r2SCAN run on ordered Mg0.5Zn0.5SiAs2 [No. 82] finished: vertical energy gap from the conduction band edge to the next band up = 0.12 eV, minimum energy spacing between the highest and second-highest valence bands near the band edge = 0.10 eV, effective hole mass m_h* along the direction of smallest mass = 0.30 m_e, hole effective mass in the heaviest direction = 0.49 m_e, abs(E_v↑ − E_v↓) = 0.00 eV, energy separation to the next band at the valence band maximum = 0.18 eV
HSE06, on the structure from r2SCAN, of the electrons alone, at long wavelengths run on α-LiBO2 finished: HSE06 birefringence = 0.129, refractive index n (HSE06) = 1.568